DFT results

InGa6P3As4 (P1)
functional: hybrid DFT (HSE06)
computed largest spacing between adjacent energy levels near the Fermi level: 1.582 eV
computed ε(lowest unoccupied) − ε(highest occupied): 1.582 eV

Mg3BN3 (P4/mmm), Zn replacing B, sublattice concentration 1/8
functional: DD-PBE0
computed largest spacing between adjacent energy levels near the Fermi level: 1.442 eV
computed ε(lowest unoccupied) − ε(highest occupied): 0.000 eV
net spin magnetisation per cell: 1 Bohr magnetons
maximum spin magnetic moment on a single atom: 0.129 Bohr magnetons

trigonal CdSeTe5Zn5 (P3m1), neutral interstitial Cu atom (Cu_i), 36 atoms/cell
functional: SCAN+rVV10
remark: doubtful: the moment doesn't fit the electron count, so bands are partly filled on this k-mesh
computed largest spacing between adjacent energy levels near the Fermi level: 0.972 eV
computed ε(lowest unoccupied) − ε(highest occupied): 0.000 eV

orthorhombic I2Sr (Pbca), I-site Te (TeI) (3-fold site), on 1 of 16 sublattice sites
functional: B1WC
computed largest spacing between adjacent energy levels near the Fermi level: 2.519 eV
computed ε(lowest unoccupied) − ε(highest occupied): 1.592 eV
net spin magnetisation per cell: 1 Bohr magnetons

LaYTa2O8 (C2)
functional: DFT-PBEsol
computed largest spacing between adjacent energy levels near the Fermi level: 3.914 eV
computed ε(lowest unoccupied) − ε(highest occupied): 3.914 eV

orthorhombic AsGa3In4P6 (Imm2)
functional: sX-LDA
computed largest spacing between adjacent energy levels near the Fermi level: 1.104 eV
computed ε(lowest unoccupied) − ε(highest occupied): 1.104 eV

monoclinic Cu2Ga2STe3 (C2), Cu-site Ag (AgCu), on 1 of 8 sublattice sites
functional: hybrid DFT (HSE06)
computed largest spacing between adjacent energy levels near the Fermi level: 1.397 eV
computed ε(lowest unoccupied) − ε(highest occupied): 1.397 eV

Ta2O5 (Cmcm)
functional: SCAN+rVV10
computed largest spacing between adjacent energy levels near the Fermi level: 3.560 eV
computed ε(lowest unoccupied) − ε(highest occupied): 3.560 eV
experiment: Ta2O5 (phase not stated): band gap = 3.9 eV

alpha-CdP2, Cd-site Sc (ScCd), on 1 of 16 sublattice sites
functional: HISS
remark: doubtful
computed largest spacing between adjacent energy levels near the Fermi level: 1.162 eV
experiment: undoped CdP2 (phase not stated): band gap = 2.02 eV

trigonal CdHg2S6Zn3 (P3m1)
functional: r2SCAN+D3(BJ)
computed largest spacing between adjacent energy levels near the Fermi level: 0.759 eV
computed ε(lowest unoccupied) − ε(highest occupied): 0.759 eV

tetragonal Na4O5U (I4/m), U-site Nb (NbU), on 1 of 4 sublattice sites
functional: DFT-PBEsol
computed largest spacing between adjacent energy levels near the Fermi level: 2.129 eV
computed ε(lowest unoccupied) − ε(highest occupied): 0.000 eV

α-As2Te3 (C2/m), Te-site Fe (FeTe) (site 3 of 3), on 1 of 18 sublattice sites
functional: hybrid DFT (HSE06)
computed largest spacing between adjacent energy levels near the Fermi level: 0.473 eV
computed ε(lowest unoccupied) − ε(highest occupied): 0.473 eV
net spin magnetisation per cell: 2 Bohr magnetons
maximum spin magnetic moment on a single atom: 2.989 Bohr magnetons
experiment: undoped As2Te3 (monoclinic, C2/m): band gap = 1.0 eV (0 K)